Simulation summary

crystal  symmetry  theory  theoretical minimum vertical band gap [eV]
HfSSe  No. 11  GW (G0W0 from r²SCAN)  1.905